Simulation summary

## gas-phase dissociative electron attachment e⁻ + AsH2(OSiMe3) → AsH(OSiMe3)⁻ + H
PBE0-D3(BJ)//ωB97X-D3(BJ) results
remark: not checked against measurements
thermochemical threshold energy at 0 K: 1.76 eV

## reaction SiF3(O2CH)(g) + e⁻ → SiF2(O2CH)⁺(g) + F⁻(g) + e⁻
PBE0-D3(BJ)//ωB97X-D3(BJ) results
remark: not checked against measurements
thermochemical threshold energy at 0 K: 10.64 eV

## gas-phase dissociative electron attachment e⁻ + ZnMe(O2CH) → Zn(O2CH) + CH3⁻
PBE0-D3(BJ)//ωB97X-D3(BJ) results
remark: not checked against measurements
thermochemical threshold energy at 0 K: 3.10 eV

## gas-phase dissociative ionization e⁻ + ZnMe(SiCl3) → Zn(SiCl3)⁺ + CH3 + 2 e⁻
ωB97M-V//ωB97X-D3(BJ) results
remark: not checked against measurements
thermochemical threshold energy at 0 K: 10.30 eV

## gas-phase dissociative electron attachment e⁻ + Sn(OMe)2 → Sn(OMe) + OCH3⁻
B2GP-PLYP-D3(BJ)//ωB97X-D3(BJ) results
remark: not checked against measurements
thermochemical threshold energy at 0 K: 2.07 eV

## loss of F⁻ from AsHF on gas-phase electron attachment to leave neutral AsH
B2GP-PLYP-D3(BJ)//ωB97X-D3(BJ) results
remark: not checked against measurements
thermochemical threshold energy at 0 K: 0.84 eV

## the gas-phase dissociative electron attachment e⁻ + SiMe2(NH2) → SiMe2⁻ + NH2
PBE0-D3(BJ)//ωB97X-D3(BJ) results
remark: not checked against measurements
thermochemical threshold energy at 0 K: 2.99 eV

## gas-phase dissociative electron attachment e⁻ + SrMe2 → SrMe + CH3⁻
r2SCAN-D4//ωB97X-D3(BJ) results
remark: not checked against measurements
thermochemical threshold energy at 0 K: 1.93 eV

## electron-impact ion-pair formation from gas-phase Re(OH) giving Re⁺ + OH⁻
PBE0-D3(BJ)//ωB97X-D3(BJ) results
remark: not checked against measurements; includes a large, rough spin-orbit shift
thermochemical threshold energy at 0 K: 9.52 eV

## the gas-phase dissociative ionization e⁻ + CFCl → CCl + F⁺ + 2 e⁻
r2SCAN-D4//ωB97X-D3(BJ) results
thermochemical threshold energy at 0 K: 22.46 eV

## gas-phase ion-pair formation e⁻ + RhCp(CO)(SMe2) → RhCp(SMe2)⁻ + CO⁺ + e⁻
r2SCAN-D4//ωB97X-D3(BJ) results
remark: not checked against measurements
thermochemical threshold energy at 0 K: 15.72 eV

## gas-phase dissociative ionization e⁻ + MgEtCl → MgEt⁺ + Cl + 2 e⁻
PBE0-D3(BJ)//ωB97X-D3(BJ) results
remark: not checked against measurements
thermochemical threshold energy at 0 K: 11.23 eV

## gas-phase dissociative electron attachment e⁻ + IrMeCl2 → IrMeCl + Cl⁻
ωB97M-V//ωB97X-D3(BJ) results
remark: not checked against measurements; a ground state's spin is unsure
thermochemical threshold energy at 0 K: -0.02 eV

## the gas-phase dissociative electron attachment e⁻ + HfF4(NCMe) → HfF3(NCMe) + F⁻, NCMe: acetonitrile
B2GP-PLYP-D3(BJ)//ωB97X-D3(BJ) results
remark: not checked against measurements
thermochemical threshold energy at 0 K: 3.25 eV

## gas-phase reaction e + ReO2F2 → ReO2F + F⁺ + 2e
CCSD(T)//ωB97X-D3(BJ) results
remark: not checked against measurements; some of this molecule's thresholds have a large triples correction
thermochemical threshold energy at 0 K: 21.42 eV

## the gas-phase dissociative electron attachment e⁻ + CF3OCH3 → CF3O⁻ + CH3, parent molecule: methyl trifluoromethyl ether
B2GP-PLYP-D3(BJ)//ωB97X-D3(BJ) results
remark: not checked against measurements
thermochemical threshold energy at 0 K: -0.45 eV

## gas-phase reaction e + MnOF2 → MnOF + F⁺ + 2e
B2GP-PLYP-D3(BJ)//ωB97X-D3(BJ) results
remark: not checked against measurements; the double hybrid and the other functionals disagree; spin-contaminated
thermochemical threshold energy at 0 K: 20.79 eV

## the gas-phase dissociative electron attachment e⁻ + TiH3 → TiH2⁻ + H
CCSD(T)//ωB97X-D3(BJ) results
remark: not checked against measurements; a ground state's spin is unsure
thermochemical threshold energy at 0 K: 2.05 eV

## gas-phase dissociative electron attachment e⁻ + Rh(iPr-amd)(CO)2 → Rh(CO)2⁻ + iPr-amd, iPr-amd: N,N'-diisopropylacetamidinato
PBE0-D3(BJ)//ωB97X-D3(BJ) results
remark: not checked against measurements
thermochemical threshold energy at 0 K: 1.88 eV

## gas-phase dissociative ionization e⁻ + ZnMe2(thf) → ZnMe(thf)⁺ + CH3 + 2 e⁻, thf: tetrahydrofuran
B2GP-PLYP-D3(BJ)//ωB97X-D3(BJ) results
remark: not checked against measurements
thermochemical threshold energy at 0 K: 7.94 eV

## gas-phase dissociative ionization e⁻ + CF3NO → CF2NO⁺ (much stretched) + F + 2 e⁻, parent molecule: trifluoronitrosomethane
ωB97M-V//ωB97X-D3(BJ) results
remark: a ground state's spin is unsure; DFT may falsely share the charge between the ion's pieces
thermochemical threshold energy at 0 K: 13.83 eV

## gas-phase dissociative electron attachment e⁻ + Si(OMe)2(OtBu) → Si(OMe)(OtBu) + OCH3⁻
r2SCAN-D4//ωB97X-D3(BJ) results
remark: not checked against measurements
thermochemical threshold energy at 0 K: 1.54 eV

## gas-phase dissociative electron attachment e⁻ + HfMeCl3 → HfCl3 + CH3⁻
PBE0-D3(BJ)//ωB97X-D3(BJ) results
remark: not checked against measurements
thermochemical threshold energy at 0 K: 3.39 eV

## the gas-phase dissociative electron attachment e⁻ + FeH2(CO) → FeH(CO) + H⁻
ωB97M-V//ωB97X-D3(BJ) results
remark: not checked against measurements; a ground state's spin is unsure
thermochemical threshold energy at 0 K: 1.20 eV